r²SCAN predicts that CdS [P3m1] (+3% biaxial strain in the (0001) plane) has a cell parameter a of 4.287 Å, a cell length c of 33.01 Å, a ρ_calc of 4.567 g/cm3, a nearest-neighbor distance averaged over all atoms of 2.562 Å, a minimum first-shell distance around S of 2.559 Å and a maximum first-shell S–neighbour separation r_max of 2.584 Å. As measured, unstrained CdS (wurtzite, zincblende) has a density of 4.82 g/cm³ (300 K).